According to r2SCAN, V_O with added N near the a-HfO2/a-In2O3 interface (in the amorphous HfO2, 0.0 Å away from interface 1) (remark: one site in one model; a lower state of another sort isn't counted; a lower structure may be missing; the defect moves or rebonds away from this site; includes a wider rearrangement of the stack; its depth differs with its charge; not checked against measurements) has an E_bind of N (isolated-atom reference, positive = stable against loss of the atom), same charge +2 with and without the atom of 2.22 eV and a detachment energy of nitrogen as a free atom when the Fermi level lies at the valence band edge of amorphous In2O3 of 4.63 eV. At the HISS level, V_O with added N near the a-Al2O3/a-InGaZnO4 interface (in the amorphous InGaZnO4, 0.2 Å away from interface 1) (remark: one site in one model; a lower structure may be missing; the defect moves or rebonds away from this site; includes a wider rearrangement of the stack; its depth differs with its charge; not checked against measurements) shows a detachment energy of nitrogen as a free atom when the Fermi level lies at the valence band edge of amorphous InGaZnO4 of 10.79 eV and an energy released on binding a free N atom, with the Fermi level at mid-gap of amorphous InGaZnO4 of 5.46 eV. According to r2SCAN, V_O with added N near the a-ZrO2/a-Al2O3 interface (in the amorphous Al2O3, 0.1 Å away from interface 1) (remark: one site in one model; the defect moves or rebonds away from this site; a lower structure may be missing; an unsure charge correction; its depth differs with its charge; not checked against measurements) has a detachment energy of nitrogen as a free atom when the Fermi level lies at the valence band edge of amorphous ZrO2 of 3.73 eV. According to HISS, an O vacancy with added N near the interface of amorphous SiO2 on amorphous InGaZnO4 (0.8 Å into the amorphous InGaZnO4 from interface 1) (remark: one site in one model; includes a wider rearrangement of the stack; not checked against measurements) has an E_bind of N (isolated-atom reference, positive = stable against loss of the atom), same charge +1 with and without the atom of 4.15 eV. According to HSE06, a V_O–N complex near the o-HfO2(100)/a-SiO2 interface (located 0.3 Å inside the orthorhombic HfO2 layer from interface 1) (remark: one site in one model; includes a wider rearrangement of the stack; not checked against measurements) has an E_bind of N (isolated-atom reference, positive = stable against loss of the atom), same charge +2 with and without the atom of 1.78 eV and an E_bind of N (isolated-atom reference, positive = stable against loss of the atom), same charge +1 with and without the atom of 4.25 eV. At the HSE06 level, V_O with added N near the a-ZrO2/a-SiO2 interface (in the amorphous ZrO2, 1.2 Å away from interface 1) (remark: one site in one model; the defect moves or rebonds away from this site; a lower structure may be missing; includes a wider rearrangement of the stack; an unsure charge correction; not checked against measurements) shows a detachment energy of nitrogen as a free atom when the Fermi level lies at the valence band edge of amorphous ZrO2 of 8.98 eV.